First-principles data

InAsS in P2₁/m, no. 11, Te_As, on 1 of 8 sublattice sites by vdW-DF (remark: doubtful: it includes the strain energy of another functional's geometry) → substitution energy E_sub 0.2 eV
lanthanum vanadate(001) surface in I4₁/a, no. 88, 11.9 Å thick film by HISS (remark: doubtful: it includes the strain energy of another functional's geometry) → specific surface energy 0.7 J/m2
HfZr₂Co in Cmc2₁, no. 36 by r2SCAN → calculated density 8.902 g/cm3, nearest-neighbor distance averaged over all atoms 2.569 Å, lattice parameter a 3.253 Å, unit cell dimension b 10.86 Å, cell parameter along the c axis 8.872 Å, mean interatomic distance between zirconium and its 2 nearest neighbouring atoms 2.601 Å
CaAuAl(100) surface in P4/nmm, no. 129, 6.4 Å thick film by HSE06 → D(E) averaged from about 0.2 eV below to about 0.2 eV above EF 0.538 states/eV per atom
KLuO2 in P63/mmc, (11-20) surface, 6.7 Å film by r2SCAN → ionisation energy 3.3 eV
Ir₂PtNiAl₄ in P4mm, no. 99 by BLYP → D(E) averaged from about 0.4 eV below to about 0.4 eV above EF 0.286 states/eV per atom
ZnCdSe2 in Pmn21 by revTPSS (remark: doubtful: the k-mesh, or the interpolation on it, may be too coarse) → spectral reflectance at 589 nm 22.94 %, refractive index n (λ = 589 nm) 2.818, k at 589 nm 0.225
GdZnPO(112̄0) surface in R3̄m, no. 166, 7.8 Å thick film by HSE06 → electron affinity χ 2.4 eV